| compound | system | method | calculated bandgap [eV] |
|---|---|---|---|
| β-Hg2MoO4 | uniaxial ε_[001] = +2.4%, ε⊥ = 0 | r²SCAN+D3(BJ) | 2.19 |